First-principles data

Formula & Symmetry & Functional & Incompressibility [GPa] \\
\hline
intermetallic LaYSn$_{6}$ & P4/mmm & r2SCAN & 61 \\
Sc$_{2}$PdPt$_{3}$Si$_{4}$ (scandium palladium platinum silicide) & P-4m2 & r2SCAN & 165 \\
kyanite-type Al$_{2}$GeO$_{5}$ & - & r2SCAN & 176 \\
SrGaSi (strontium gallium silicide) & P-6m2 & r2SCAN & 59 \\